First-principles data

PBEsol predicts that Ni3Sn2Bi2 (C2/m) (-1.5% (001) biaxial strain) has a maximum distance from Sn to its first-shell neighbors of 2.809 Å and a lattice strain Δd/d_0 of the (001) planes of 1.593 %.